SevenNet-l3i5 (machine-learned potential) run on Rb2LiAlF6 (space group P-3m1) finished: lowest optical phonon at the zone centre (negative if imaginary) = 23.14 cm⁻¹
r²SCAN run on Co2Ru4NbTa (space group P4/mmm) finished: density of states within about 0.4 eV of the Fermi level = 1.004 states/eV per atom